Simulation summary

Mg$_{3}$Au$_{2}$Zn (Cmmm) by r²SCAN → density 8.45 g cm⁻³, formation energy with respect to competing phases 28 meV atom⁻¹, energy of cohesion 2.69 eV/atom, electronic DOS g(E$_{F}$) 0.27 per eV per atom
Cs3(SH)S (P21/c), (010) surface by r2SCAN+rVV10 → E$_{surf}$ 0.23 J m⁻²
Cu$_{8}$Cd$_{3}$PdSn$_{4}$Te$_{8}$Se$_{8}$ (Imm2) by r2SCAN+rVV10 → E$_{f}$ -0.29 eV/atom
LaAl$_{5}$ (P6/mmm) by r²SCAN → E$_{f}$ -0.29 eV/atom
Fe$_{3}$AlSi$_{2}$ (P4/mmm) by RPBE → H adsorption energy (RPBE) -0.52 eV, ΔE$_{ads}$(CH$_{3}$) at the RPBE level 0.64 eV, E$_{ads}$(H) − E$_{ads}$(CH$_{3}$) (RPBE) -1.16 eV
MgRh$_{2}$Te$_{4}$ (C2/m), scheme: MBD-FI, parts: layers by HSE06+TS (on r2SCAN's structures, with its gain from restacking) → HSE06+TS exfoliation energy 32.8 meV Å⁻²
MgGeTeO$_{6}$ (P$\bar{3}$1c) by HSE → theoretical smallest valence-to-conduction band separation at the same k-point 4.84 eV
Zn4Si2O7(OH)2·H2O (Imm2) by r2SCAN+rVV10 → density 3.52 g cm⁻³, formation energy with respect to competing phases 18 meV atom⁻¹, energy of cohesion 4.59 eV/atom [expt.: density = 3.45 g/cm³ (hemimorphite)]
L12 ScPd$_{3}$ (Pm$\bar{3}$m) by r²SCAN → density 9.64 g cm⁻³, formation energy with respect to competing phases -56 meV atom⁻¹, energy of cohesion 4.95 eV/atom, electronic DOS g(E$_{F}$) 0.59 per eV per atom
MgHf2Ni9 (R-3m), (02-21) surface by r²SCAN → E$_{surf}$ 2.21 J m⁻²
ZnSnBiAs (R3m) by r2SCAN+rVV10, for its lowest face → E$_{surf}$ 0.47 J m⁻², Φ 4.75 eV
zinc-blende GaAs (F-43m), Sn on Ga's site by a hydrogen-like model (on r2SCAN's band mass) (remark: a hydrogen-like estimate) → donor CTL below the CB minimum 0.01 eV, deepest defect level measured from the nearest band edge 0.01 eV
ZnMnGeO$_{4}$ (Pnma), (100) facet, slab: large by the study of adsorption in HSE06 (starting from r2SCAN's structures) → HSE06 adsorption energy of OH 0.47 eV
Ag$_{16}$Zn$_{8}$MoSi$_{7}$O$_{32}$ (P1) by r2SCANh → density 5.96 g cm⁻³, formation energy with respect to competing phases 61 meV atom⁻¹
AlB$_{2}$ (P6/mmm), (0001) facet by GGA-PBEsol → E$_{surf}$ 1.33 J m⁻²
HfZr$_{3}$O$_{8}$ (P1), substitutional chromium impurity at the hafnium site (Cr$_{Hf}$) by the study of a defect in HSE06 (on r2SCAN's structures) → HSE06 donor charge transition level below the conduction band minimum 4.50 eV, defect acceptor charge transition level (CTL) relative to E$_{V}$ from the HSE06 hybrid functional 1.64 eV, distance of the deepest charge transition level from the closer band edge, calculated with HSE06 1.64 eV